DFT results

Task: estimate the rev-vdW-DF2//r2SCAN+rVV10 result for the reaction N-H* + Ru(EtCp)2 → N-Ru(EtCp)* + EtCpH (Ru(EtCp)2 = bis(ethylcyclopentadienyl)ruthenium) at a full inhibitor layer of dichlorodimethylsilane (bound by SiMe2Cl2 + H* → SiC2H6Cl* + HCl; 2.6 per nm²), less one molecule per cell, on amorphous Si3N4 with 4.3×10¹⁴ cm⁻² NH2 and 4.3×10¹⁴ cm⁻² NH (surface cell area 1.16 nm²) (remark: not checked against measurements; its edge-sharing tetrahedra may be unusually reactive; one patch of a glass that a learned potential made; the slab has a lower form).
Answer: energy of the transition state with respect to the separated reactants 1.90 eV, ΔE‡ (from the adsorbed state) 2.72 eV, inhibitor-induced shift in transition-state energy (inhibited minus uninhibited surface, each at its best site) 0.27 eV, reaction energy to the adsorbed products, relative to the separated reactants 0.90 eV and E(separated products) − E(separated reactants) 1.95 eV